At the derived from perturbation theory for the dielectric response (r²SCAN) level, monoclinic Hf2Cl7 (hafnium chloride) in C2, no. 5 shows a largest principal value of Z*(Hf) of 7.01 e and a maximum principal refractive index n_max of 2.27.